Relaxed structures from a DFT study of a Ge vacancy near the interface of HfO2/SiO2 on Si0.75Ge0.25(001) strained to Si

They can include metastable forms and reference structures, such as a clean host or a free molecule. Learned potentials proposed many of the starting structures, and made any amorphous part.

A periodic cell (Ge21H4Hf33O130Si100, charge -4), relaxed in r2SCAN:
288
Lattice="10.8885 0 0 0 10.8885 0 1.0626 -0.3853 38.1647" pbc="T T T"
O 2.828 2.771 0.072
O 8.331 8.116 0.135
Si 9.474 9.274 0.237
Si 4.035 3.867 0.265
Si 1.989 7.048 0.334
Si 4.053 9.395 0.313
Si 1.576 1.766 0.37
Si 7.484 1.82 0.55
Si 7.199 6.991 0.452
Si 9.113 3.599 0.595
Si 0.234 8.136 1.538
Ge 2.811 0.069 1.566
Si 8.51 0.057 1.671
Si 5.649 2.77 1.668
Si 3.055 5.504 1.682
Ge 5.583 8.2 1.66
Ge 0.089 2.796 1.833
Ge 8.212 5.389 1.855
Si 4.233 1.405 3.003
Si 9.808 6.771 3.004
Si 1.496 9.543 2.995
Ge 7.033 9.607 3.008
Ge 1.685 4.13 3.128
Si 4.358 6.794 3.142
Si 9.75 1.317 3.208
Si 6.755 4.13 3.276
Si 5.607 0.052 4.38
Si 0.25 5.48 4.447
Ge 8.381 8.119 4.399
Si 2.912 8.207 4.359
Si 0.285 0.009 4.508
Si 8.286 2.735 4.459
Si 3.255 2.905 4.537
Si 5.263 5.312 4.733
Si 1.725 1.464 5.725
Si 6.878 1.432 5.796
Si 9.74 4.094 5.786
Si 6.919 6.734 5.763
Si 1.68 6.776 5.758
Si 4.293 9.544 5.776
Si 9.762 9.515 5.764
Ge 3.291 5.356 6.949
Ge 5.268 2.852 6.981
Ge 8.356 0.036 7.128
Si 0.293 2.75 7.122
Si 8.353 5.449 7.143
Si 2.975 0.06 7.154
Ge 0.224 8.094 7.155
Si 5.688 8.191 7.161
Ge 6.895 4.046 8.438
Si 1.704 4.143 8.429
Si 9.782 1.393 8.485
Si 4.339 6.818 8.526
Si 7.044 9.53 8.549
Ge 1.581 9.559 8.511
Si 4.34 1.349 8.578
Si 9.725 6.753 8.56
Si 5.718 0.003 9.932
Si 11.051 -0.001 9.884
Ge 8.35 2.706 9.883
Si 2.974 2.773 9.871
Si 0.276 5.416 9.868
Si 5.663 5.462 9.918
Ge 2.976 8.172 9.935
Si 8.392 8.16 9.924
Si 1.575 1.388 11.11
Si 9.734 4.1 11.218
Si 4.333 4.104 11.33
Si 1.577 6.789 11.295
Si 7.011 6.807 11.274
Si 4.396 9.541 11.283
Si 9.72 9.53 11.332
Si 7.035 1.335 11.372
Ge 2.974 0.094 12.498
Ge 11.063 2.639 12.517
Si 5.685 2.721 12.741
Si 2.994 5.516 12.684
Ge 8.371 5.451 12.664
Ge 5.7 8.159 12.744
Si 11.119 8.161 12.665
Si 8.36 -0.04 12.783
Ge 1.577 4.049 13.865
Si 1.665 9.575 13.875
Si 4.311 1.321 14.062
Si 9.791 1.297 14.058
Si 7.01 4.086 14.149
Si 9.766 6.824 14.063
Si 4.25 6.885 14.188
Ge 7.057 9.501 14.337
Si 2.661 2.487 15.223
Si 10.939 5.185 15.221
Si 0.568 0.154 15.305
Si 8.729 2.943 15.315
Si 3.28 8.756 15.359
Si 5.077 10.404 15.387
Si 5.857 5.735 15.45
Si 8.276 7.805 15.614
O 1.594 1.355 15.735
O 9.837 4.076 15.799
O 7.079 6.732 15.895
H 0.821 5.788 16.329
O 3.078 3.274 16.584
O 8.2 2.165 16.657
O 11.222 10.244 16.731
H 5.311 -0.053 16.797
O 2.507 8.657 16.843
O 5.139 5.394 16.882
O 8.938 8.033 17.11
Si 1.305 9.36 17.71
O 6.504 3.534 18.028
Si 2.615 3.331 18.134
Si 7.876 2.68 18.158
O 1.091 3.93 18.248
O 10.073 5.865 18.152
Si 5.339 4.626 18.283
Si 9.82 7.455 18.354
O 11.247 8.221 18.373
O 9.246 3.425 18.656
O 2.704 1.855 18.752
O 3.853 4.18 18.792
Si 10.525 4.447 18.825
O 1.98 10.24 18.887
O 7.424 1.467 19.102
O 5.973 5.535 19.463
Si 2.126 0.731 19.76
O 9.018 7.673 19.771
O 0.626 1.251 20.128
O 6.701 9.999 20.091
O 9.189 0.208 20.432
Si 7.579 0.467 20.359
O 10.744 4.704 20.39
Si 6.419 5.154 20.984
O 2.993 0.57 21.088
Si 10.369 0.986 21.208
O 7.862 4.503 21.25
Si 9.244 7.94 21.365
Hf 6.034 8.763 21.471
O 5.313 4.132 21.613
O 10.458 8.869 21.647
O 6.416 6.633 21.672
O 7.213 1.09 21.786
O 3.307 5.721 21.874
O 9.994 2.376 22.022
Hf 9.765 4.418 22.03
O 4.166 8.2 22.033
O 9.355 6.545 22.243
O 7.916 8.546 22.188
O 2.865 3.132 22.307
O 1.575 7.641 22.325
Si 3.925 4.32 22.398
O 10.848 0.183 22.53
Si 3.043 7.153 22.548
O 5.475 10.206 22.723
Hf 3.188 1.11 23.073
O 11.312 4.75 23.331
Hf 0.706 9.201 23.267
O 2.569 9.925 23.444
Hf 7.616 6.621 23.5
O 5.09 1.953 23.588
Hf 6.658 0.798 23.681
O 1.444 1.775 23.796
O 6.482 5.015 24.004
Hf 10.386 1.496 24.142
O 3.914 4.531 24.065
O 8.866 4.854 24.127
O 8.394 2.01 24.151
O 3.369 7.186 24.221
O 5.898 7.609 24.178
Hf 4.431 9.193 24.259
Hf 1.905 3.671 24.405
O 11.467 7.801 24.806
Hf 10.478 5.981 24.897
O 8.74 7.455 24.948
O 10.623 10.567 24.936
O 3.705 0.363 25.131
O 6.17 10.132 25.068
Hf 7.472 3.59 25.181
Hf 5.05 5.943 25.159
O 10.965 3.032 25.468
Hf 4.444 2.303 25.634
O 6.561 1.669 25.689
O 1.398 5.473 25.66
O 2.639 3.008 26.228
O 5.594 4.065 26.152
Hf 2.15 7.324 26.179
O 3.694 8.8 26.171
O 6.682 6.332 26.502
O 3.771 6.056 26.699
O 8.538 9.8 26.691
O 9.793 6.015 26.779
Hf 6.714 -0.183 26.91
Hf 8.28 7.631 26.927
O 1.405 0.765 27.039
O 1.256 9.117 27.032
Hf 10.474 10.391 26.97
Hf 3.026 10.538 27.014
O 7.98 3.779 27.071
O 9.875 1.431 27.243
Hf 0.895 2.711 27.36
O 4.68 0.881 27.482
O 6.453 8.853 27.738
Hf 6.476 4.944 28.043
O 1.926 6.919 28.248
O 9.963 8.002 28.155
O 7.218 1.158 28.377
O 10.334 3.925 28.396
Hf 8.824 2.508 28.534
O 2.141 3.866 28.558
O 4.84 3.752 28.674
Hf 3.368 5.487 28.673
O 8.011 6.201 28.706
Hf 9.936 5.881 28.883
O 5.21 6.431 29.031
O 2.76 9.74 28.999
Hf 0.837 8.535 29.13
O 10.6 10.344 29.073
Hf 5.518 1.908 29.303
O 0.898 1.885 29.543
Hf 5.734 8.368 29.55
O 7.249 3.5 29.56
O 5.359 10.515 29.849
O 3.672 1.527 30.048
O 11.027 6.977 30.275
O 9.239 1.899 30.442
Hf 2.329 3.005 30.382
O 7.352 8.248 30.539
O 2.91 5.162 30.583
Hf 3.547 10.377 30.672
Hf 10.868 0.514 30.753
O 9.492 4.679 30.929
O 4.359 8.492 31.065
O 0.948 9.383 31.057
O 5.806 2.522 31.393
Hf 7.878 3.257 31.536
O 1.919 0.877 31.787
O 1.023 3.721 31.829
Si 10.535 4.523 32.139
Si 7.684 8.433 32.105
O 3.468 3.398 32.257
O 7.045 4.942 32.254
Hf 11.142 7.897 32.297
O 9.849 0.107 32.45
O 2.357 7.236 32.445
O 9.148 7.88 32.365
O 7.429 9.975 32.503
Hf 2.477 5.205 32.63
Si 4.808 2.619 32.682
O 7.776 1.73 32.794
O 11.197 5.842 32.79
O 6.482 7.609 32.925
O 3.185 9.857 32.892
Si 8.379 0.274 33.098
O 4.238 1.137 33.062
O 4.704 5.968 33.121
Hf 4.024 7.974 33.127
Si 2.725 0.497 33.168
O 9.747 3.599 33.251
Si 6.352 5.958 33.266
O 5.415 3.332 34.021
O 11.16 8.739 34.1
O 1.897 0.806 34.484
O 2.418 5.208 34.593
O 8.247 0.097 34.724
O 7.162 5.861 34.681
Si 9.958 3.456 34.91
O 3.391 7.621 34.99
O 11.483 2.905 35.252
O 8.757 2.534 35.438
O 9.619 4.939 35.438
O 9.228 7.487 35.41
O 3.462 2.558 35.494
Si 10.73 8.153 35.537
Si 1.932 1.977 35.62
Si 5.09 2.812 35.556
Si 8.464 6.077 35.648
Si 2.417 6.457 35.62
Si 7.784 1.262 35.748
O 6.17 1.575 35.676
O 11.792 6.983 35.875
O 5.43 3.796 36.807
O 10.797 9.214 36.792
O 1.833 1.281 37.072
O 2.812 5.874 37.083
O 7.861 5.986 37.147
O 8.11 0.802 37.247
H 5.746 9.576 37.252
H 10.614 3.692 37.428
O 4.022 7.885 37.998

A periodic cell (Ge21H4Hf33O130Si100, charge -2), relaxed in r2SCAN:
288
Lattice="10.8885 0 0 0 10.8885 0 1.0626 -0.3853 38.1647" pbc="T T T"
O 2.9 2.803 0.042
O 8.336 8.171 0.097
Si 9.487 9.32 0.242
Si 4.078 3.925 0.268
Si 1.646 1.826 0.422
Si 7.216 7.035 0.424
Si 2.04 7.195 0.372
Si 4.083 9.559 0.451
Si 7.552 1.853 0.552
Si 9.224 3.609 0.581
Si 5.707 2.811 1.647
Si 0.256 8.222 1.562
Si 8.548 0.088 1.691
Ge 8.316 5.442 1.749
Si 3.062 5.569 1.659
Ge 5.6 8.221 1.665
Ge 2.894 0.247 1.798
Ge 0.186 2.859 1.907
Si 9.816 6.825 2.975
Ge 7.039 9.635 2.995
Si 4.376 6.799 3.131
Si 1.542 9.591 3.053
Si 9.839 1.319 3.211
Si 4.357 1.664 3.242
Si 6.933 4.138 3.151
Ge 1.82 4.197 3.239
Si 5.633 0.053 4.406
Si 8.351 2.708 4.428
Si 0.214 5.513 4.405
Ge 8.365 8.128 4.381
Si 2.918 8.183 4.38
Si 5.428 5.242 4.54
Si 0.348 0.055 4.567
Si 3.614 3.358 5.064
Si 6.999 1.342 5.777
Si 1.786 1.557 5.795
Si 9.748 4.084 5.764
Si 6.909 6.697 5.75
Si 1.564 6.819 5.754
Si 4.272 9.543 5.774
Si 9.765 9.519 5.759
Ge 5.364 2.658 6.894
Ge 2.882 5.185 6.891
Ge 8.35 -0.057 7.14
Si 0.203 2.687 7.149
Si 8.339 5.416 7.117
Si 5.606 8.108 7.124
Si 2.925 0.025 7.166
Ge 11.045 8.099 7.156
Ge 6.841 4.024 8.371
Si 4.225 6.64 8.377
Si 9.711 1.329 8.499
Si 1.508 4.081 8.515
Ge 1.534 9.524 8.515
Si 6.964 9.462 8.522
Si 4.289 1.319 8.556
Si 9.664 6.743 8.552
Ge 8.249 2.649 9.844
Ge 2.918 8.049 9.848
Si 5.651 -0.043 9.904
Si 11.003 -0.044 9.888
Si 2.912 2.74 9.852
Si 5.567 5.394 9.852
Si 11.041 5.397 9.913
Si 8.317 8.126 9.91
Si 1.521 1.346 11.099
Si 9.617 4.049 11.206
Si 6.921 6.754 11.22
Si 4.317 9.458 11.213
Si 4.265 4.059 11.309
Si 1.513 6.75 11.287
Si 9.655 9.492 11.318
Si 6.959 1.284 11.354
Ge 2.915 0.021 12.455
Ge 10.989 2.604 12.487
Ge 8.274 5.413 12.641
Si 11.056 8.129 12.648
Si 5.614 2.674 12.719
Si 2.931 5.474 12.665
Ge 5.626 8.112 12.701
Si 8.298 -0.074 12.763
Ge 1.503 4.014 13.84
Si 1.599 9.54 13.858
Si 4.239 1.267 14.025
Si 9.725 1.268 14.041
Si 9.69 6.79 14.031
Si 6.936 4.044 14.128
Si 4.188 6.845 14.165
Ge 6.987 9.459 14.297
Si 2.597 2.448 15.187
Si 10.866 5.159 15.189
Si 0.509 0.134 15.277
Si 8.669 2.924 15.291
Si 3.221 8.718 15.328
Si 5.807 5.705 15.42
Si 5.014 10.362 15.358
Si 8.213 7.78 15.59
O 1.532 1.33 15.743
O 9.77 4.056 15.796
O 7.028 6.695 15.886
H 0.737 5.775 16.303
O 3.041 3.25 16.545
O 8.141 2.166 16.655
O 11.156 10.218 16.707
H 5.253 -0.099 16.77
O 2.453 8.624 16.827
O 5.106 5.353 16.865
O 8.865 8.019 17.106
Si 1.248 9.334 17.663
Si 2.582 3.334 18.085
O 6.47 3.517 18.105
Si 7.856 2.682 18.151
O 1.061 3.938 18.23
O 10.012 5.874 18.182
Si 5.299 4.617 18.271
Si 9.762 7.468 18.339
O 11.192 8.22 18.374
O 2.663 1.861 18.733
O 9.224 3.423 18.662
O 3.812 4.167 18.779
Si 10.497 4.45 18.797
O 1.919 10.226 18.852
O 7.47 1.457 19.117
O 5.91 5.554 19.457
Si 2.042 0.725 19.674
O 8.998 7.724 19.792
O 11.437 1.26 20.063
O 6.66 10.055 20.161
Si 7.527 0.532 20.419
O 10.725 4.688 20.378
O 9.116 0.232 20.646
O 2.905 0.558 21.036
Si 6.378 5.171 20.959
Si 10.384 1.018 21.235
O 7.827 4.521 21.241
Si 9.198 7.974 21.381
Hf 5.998 8.779 21.481
O 5.284 4.14 21.614
O 6.378 6.641 21.674
O 7.058 1.214 21.803
O 3.254 5.747 21.844
O 10.365 8.934 21.766
Hf 9.718 4.451 21.983
O 10.028 2.402 22.081
O 4.143 8.222 22.053
O 9.324 6.563 22.24
O 7.858 8.549 22.219
O 2.848 3.134 22.339
O 1.548 7.681 22.335
Si 3.89 4.353 22.368
O 11.045 0.268 22.517
Si 3.014 7.175 22.549
O 5.401 10.261 22.745
Hf 3.14 1.024 22.941
O 11.288 4.8 23.316
Hf 0.691 9.225 23.301
Hf 7.584 6.622 23.495
O 2.585 9.946 23.46
Hf 6.579 0.845 23.694
O 4.899 1.944 23.74
O 1.592 1.804 23.907
O 3.842 4.587 24.027
O 6.469 4.999 23.994
Hf 10.437 1.533 24.138
O 8.859 4.858 24.126
O 8.41 1.972 24.177
O 3.351 7.199 24.222
O 5.883 7.608 24.205
Hf 1.843 3.818 24.348
Hf 4.441 9.191 24.3
O 11.461 7.825 24.839
Hf 10.43 6.027 24.903
O 10.641 10.597 24.915
O 8.728 7.446 24.952
O 6.222 10.146 25.062
O 3.719 0.327 25.228
Hf 7.502 3.601 25.186
Hf 5.043 5.918 25.161
O 11.005 3.064 25.437
O 1.382 5.477 25.634
O 6.578 1.672 25.706
Hf 4.537 2.192 25.878
O 2.716 3.009 26.078
O 5.587 4.007 26.108
Hf 2.159 7.312 26.19
O 3.719 8.766 26.203
O 6.702 6.276 26.497
O 3.762 6.02 26.683
O 8.605 9.775 26.693
O 9.798 6.003 26.78
Hf 6.818 -0.233 26.926
O 1.463 0.775 27.028
Hf 8.307 7.59 26.953
O 1.29 9.121 27.044
Hf 10.526 10.417 26.976
O 8.001 3.763 27.074
Hf 3.027 10.472 27.08
O 9.932 1.452 27.214
Hf 0.952 2.716 27.348
O 4.699 0.898 27.519
O 6.495 8.829 27.726
Hf 6.521 4.924 28.073
O 1.957 6.911 28.246
O 9.984 7.959 28.185
O 7.272 1.147 28.357
O 10.397 3.923 28.371
O 2.251 3.805 28.499
Hf 8.885 2.502 28.555
O 4.916 3.696 28.65
Hf 3.397 5.48 28.684
O 8.036 6.186 28.719
Hf 9.969 5.865 28.932
O 5.241 6.409 29.021
O 2.782 9.736 29.044
O 10.632 10.342 29.055
Hf 0.847 8.521 29.16
Hf 5.609 1.893 29.39
O 0.941 1.882 29.523
O 7.318 3.485 29.577
Hf 5.778 8.352 29.566
O 5.423 10.516 29.839
O 3.735 1.528 30.064
O 11.083 6.948 30.281
O 9.296 1.892 30.441
Hf 2.369 2.993 30.392
O 7.4 8.24 30.533
O 2.915 5.128 30.562
Hf 3.614 10.388 30.703
Hf 10.918 0.503 30.77
O 9.566 4.683 30.91
O 4.412 8.495 31.048
O 0.938 9.376 31.063
O 5.865 2.52 31.412
Hf 7.95 3.262 31.58
O 1.956 0.88 31.786
O 1.073 3.702 31.842
Si 10.595 4.522 32.142
Si 7.735 8.423 32.107
O 3.526 3.401 32.248
O 7.079 4.949 32.22
Hf 11.192 7.89 32.344
O 2.418 7.227 32.431
O 9.196 7.855 32.351
O 9.897 0.116 32.452
O 7.489 9.967 32.491
Si 4.854 2.616 32.703
Hf 2.54 5.202 32.671
O 7.822 1.717 32.786
O 11.259 5.833 32.8
O 6.518 7.607 32.909
O 3.22 9.857 32.857
O 4.277 1.125 33.035
Si 8.427 0.265 33.113
O 4.745 5.964 33.112
Hf 4.081 7.975 33.134
Si 2.761 0.494 33.181
O 9.767 3.611 33.233
Si 6.398 5.952 33.258
O 5.469 3.327 34.027
O 11.2 8.767 34.103
O 1.954 0.789 34.507
O 2.487 5.257 34.618
O 7.228 5.852 34.648
O 8.282 0.09 34.727
Si 10.009 3.455 34.914
O 3.441 7.679 34.971
O 11.541 2.9 35.214
O 8.805 2.528 35.41
O 9.671 4.941 35.43
O 9.281 7.493 35.378
O 3.513 2.56 35.473
Si 1.987 1.974 35.647
Si 5.142 2.82 35.579
Si 8.516 6.086 35.639
Si 2.476 6.521 35.641
Si 10.766 8.182 35.552
O 6.224 1.583 35.688
Si 7.837 1.261 35.764
O 11.841 7.015 35.859
O 5.482 3.833 36.795
O 10.832 9.249 36.788
O 1.894 1.31 37.109
O 2.926 6.023 37.101
O 7.882 6.024 37.116
O 8.201 0.806 37.247
H 10.769 3.606 37.396
H 5.753 9.791 37.4
O 3.988 8.126 38.092

A periodic cell (Ge21H4Hf33O130Si100, charge -1, net moment 1 μB), relaxed in r2SCAN:
288
Lattice="10.8885 0 0 0 10.8885 0 1.0626 -0.3853 38.1647" pbc="T T T"
O 2.803 2.785 0.072
O 8.305 8.094 0.151
Si 9.447 9.255 0.243
Si 4.021 3.864 0.275
Si 1.972 7.036 0.346
Si 4.029 9.39 0.32
Si 1.555 1.775 0.363
Si 7.172 6.969 0.464
Si 7.453 1.824 0.58
Si 9.061 3.616 0.643
Si 0.206 8.116 1.53
Ge 2.784 0.077 1.559
Si 8.489 0.05 1.663
Si 5.609 2.771 1.706
Si 3.051 5.495 1.702
Ge 5.562 8.193 1.664
Ge 0.069 2.8 1.83
Ge 8.135 5.388 1.927
Si 4.216 1.379 3.025
Si 9.783 6.759 3.004
Si 1.46 9.553 2.963
Ge 7.016 9.6 2.995
Ge 1.669 4.127 3.14
Si 9.719 1.326 3.193
Si 4.314 6.82 3.161
Si 6.676 4.109 3.362
Si 2.879 8.258 4.338
Si 5.609 0.033 4.379
Si 0.228 5.48 4.44
Ge 8.393 8.145 4.377
Si 0.235 -0.011 4.475
Si 8.276 2.731 4.471
Si 3.118 2.776 4.563
Si 5.314 5.484 4.835
Si 1.638 6.831 5.707
Si 1.642 1.384 5.752
Si 6.927 1.367 5.786
Si 9.735 4.093 5.782
Si 6.995 6.82 5.82
Si 4.287 9.547 5.771
Si 9.762 9.505 5.766
Ge 3.314 5.472 6.802
Ge 5.352 2.775 6.933
Ge 8.392 0.022 7.136
Si 0.278 2.746 7.115
Si 2.966 0.037 7.156
Si 8.38 5.455 7.154
Ge 0.224 8.103 7.156
Si 5.709 8.244 7.174
Si 1.769 4.134 8.332
Ge 6.903 4.05 8.41
Si 4.338 1.348 8.546
Si 9.791 1.396 8.493
Si 4.38 6.825 8.488
Ge 1.583 9.55 8.517
Si 9.747 6.758 8.561
Si 7.072 9.553 8.565
Si 2.998 2.789 9.833
Si 0.339 5.421 9.81
Si 5.732 0.025 9.916
Si 11.064 0.002 9.883
Ge 8.351 2.711 9.869
Si 5.674 5.457 9.892
Ge 2.988 8.155 9.908
Si 8.411 8.164 9.922
Si 1.594 1.402 11.081
Si 9.771 4.109 11.167
Si 4.413 9.54 11.249
Si 4.344 4.111 11.309
Si 1.597 6.783 11.277
Si 7.025 6.808 11.251
Si 9.733 9.537 11.326
Si 7.042 1.348 11.364
Ge 2.996 0.102 12.463
Ge 11.075 2.647 12.489
Ge 8.41 5.463 12.627
Si 11.136 8.163 12.643
Si 5.696 2.733 12.724
Si 3.008 5.516 12.668
Ge 5.716 8.163 12.719
Si 8.368 -0.03 12.768
Ge 1.58 4.057 13.845
Si 1.683 9.585 13.836
Si 4.322 1.329 14.042
Si 9.797 1.315 14.034
Si 7.038 4.101 14.109
Si 9.781 6.839 14.051
Si 4.263 6.892 14.164
Ge 7.064 9.512 14.316
Si 2.662 2.49 15.197
Si 10.948 5.197 15.207
Si 0.575 0.163 15.261
Si 8.741 2.963 15.297
Si 3.291 8.764 15.326
Si 5.882 5.743 15.414
Si 5.085 10.412 15.368
Si 8.282 7.825 15.599
O 1.605 1.352 15.722
O 9.847 4.091 15.796
O 7.093 6.743 15.876
H 0.826 5.799 16.321
O 8.191 2.201 16.645
O 3.073 3.289 16.559
O 11.208 10.238 16.678
H 5.319 -0.048 16.78
O 5.173 5.368 16.844
O 2.503 8.655 16.807
O 8.92 8.062 17.111
Si 1.296 9.361 17.65
Si 7.888 2.698 18.149
Si 2.611 3.371 18.101
O 6.493 3.518 18.093
O 1.089 3.97 18.239
O 10.056 5.904 18.169
Si 5.339 4.635 18.261
Si 9.81 7.496 18.347
O 11.243 8.247 18.363
O 2.692 1.899 18.745
O 9.248 3.455 18.655
O 3.846 4.211 18.771
Si 10.522 4.48 18.803
O 1.963 10.261 18.827
O 7.508 1.467 19.108
O 5.954 5.568 19.444
Si 2.067 0.75 19.673
O 9.038 7.742 19.791
O 0.563 1.266 20.05
O 6.671 10.068 20.152
Si 7.542 0.541 20.416
O 10.735 4.717 20.384
O 9.13 0.237 20.647
O 2.923 0.568 21.032
Si 6.386 5.18 20.958
Si 10.401 1.024 21.228
O 7.83 4.526 21.247
Si 9.205 7.984 21.387
Hf 6 8.791 21.473
O 5.281 4.153 21.598
O 6.377 6.65 21.671
O 7.063 1.221 21.798
O 3.25 5.755 21.836
O 10.362 8.951 21.782
Hf 9.722 4.459 21.987
O 10.038 2.409 22.072
O 4.147 8.227 22.055
O 9.325 6.571 22.241
O 7.856 8.556 22.211
O 2.847 3.14 22.33
O 1.549 7.693 22.329
Si 3.887 4.361 22.358
O 11.072 0.281 22.508
Si 3.014 7.182 22.545
O 5.406 10.264 22.743
Hf 3.136 1.032 22.941
O 11.289 4.808 23.318
Hf 0.697 9.232 23.305
Hf 7.58 6.625 23.492
O 2.592 9.953 23.459
Hf 6.577 0.85 23.69
O 4.892 1.943 23.743
O 1.594 1.816 23.91
O 3.84 4.592 24.018
O 6.467 5.001 23.994
Hf 10.437 1.54 24.127
O 8.857 4.859 24.121
O 8.408 1.976 24.172
O 3.347 7.203 24.22
O 5.88 7.608 24.21
Hf 1.845 3.828 24.348
Hf 4.442 9.192 24.298
O 11.458 7.826 24.839
Hf 10.423 6.029 24.905
O 10.635 10.603 24.908
O 8.721 7.444 24.954
O 6.218 10.149 25.061
O 3.712 0.33 25.238
Hf 7.5 3.602 25.188
Hf 5.037 5.918 25.158
O 10.995 3.066 25.433
O 1.374 5.477 25.639
O 6.575 1.672 25.705
Hf 4.534 2.189 25.886
O 2.713 3.009 26.074
O 5.582 4.006 26.103
Hf 2.154 7.313 26.189
O 3.712 8.769 26.202
O 6.69 6.273 26.501
O 3.754 6.017 26.681
O 8.6 9.766 26.692
O 9.782 5.994 26.78
Hf 6.818 -0.243 26.927
O 1.453 0.772 27.026
Hf 8.293 7.582 26.954
O 1.278 9.118 27.046
Hf 10.519 10.419 26.968
O 7.988 3.755 27.081
Hf 3.017 10.469 27.084
O 9.917 1.45 27.214
Hf 0.932 2.711 27.336
O 4.688 0.892 27.525
O 6.486 8.827 27.738
Hf 6.503 4.915 28.07
O 1.942 6.903 28.246
O 9.967 7.943 28.192
O 7.257 1.136 28.361
O 10.382 3.913 28.374
O 2.233 3.787 28.493
Hf 8.87 2.494 28.561
O 4.898 3.676 28.635
Hf 3.375 5.467 28.674
O 8.015 6.176 28.722
Hf 9.947 5.853 28.931
O 5.217 6.394 29.024
O 10.612 10.331 29.049
O 2.765 9.722 29.051
Hf 0.825 8.509 29.16
Hf 5.589 1.881 29.386
O 0.908 1.866 29.522
O 7.291 3.469 29.582
Hf 5.752 8.336 29.573
O 5.402 10.497 29.846
O 3.715 1.512 30.064
O 11.06 6.932 30.285
Hf 2.34 2.97 30.379
O 9.265 1.875 30.451
O 2.887 5.111 30.554
O 7.364 8.215 30.555
Hf 3.598 10.37 30.708
Hf 10.884 0.486 30.768
O 9.525 4.664 30.908
O 4.393 8.48 31.072
O 0.894 9.357 31.067
O 5.834 2.51 31.418
Hf 7.914 3.242 31.585
O 1.931 0.854 31.771
O 1.037 3.683 31.829
Si 10.558 4.499 32.133
Si 7.694 8.397 32.128
O 3.485 3.38 32.242
O 7.057 4.925 32.263
Hf 11.146 7.867 32.335
O 2.375 7.213 32.437
O 9.155 7.825 32.372
O 9.866 0.095 32.461
O 7.457 9.941 32.518
Hf 2.498 5.183 32.645
Si 4.814 2.602 32.698
O 7.786 1.695 32.799
O 11.218 5.81 32.794
O 6.481 7.583 32.937
O 3.183 9.838 32.883
O 4.24 1.112 33.043
Si 8.397 0.244 33.123
O 4.7 5.943 33.115
Si 2.723 0.479 33.171
O 9.73 3.58 33.224
Hf 4.029 7.95 33.156
Si 6.351 5.931 33.28
O 5.412 3.321 34.031
O 11.156 8.716 34.118
O 1.888 0.799 34.474
O 2.416 5.189 34.597
O 8.252 0.079 34.746
O 7.145 5.837 34.699
Si 9.945 3.438 34.9
O 3.385 7.594 34.998
O 11.469 2.895 35.243
O 8.742 2.522 35.424
O 9.613 4.926 35.41
O 9.215 7.466 35.42
O 3.454 2.546 35.487
Si 1.92 1.97 35.616
Si 5.082 2.796 35.568
Si 2.408 6.431 35.638
Si 10.716 8.128 35.556
O 6.155 1.554 35.666
Si 8.455 6.053 35.658
Si 7.771 1.253 35.758
O 11.785 6.96 35.886
O 5.43 3.778 36.817
O 10.777 9.194 36.801
O 1.815 1.278 37.067
O 2.812 5.85 37.096
O 7.868 5.941 37.161
O 8.075 0.831 37.27
H 5.739 9.557 37.262
H 10.507 3.766 37.478
O 3.994 7.882 38.013
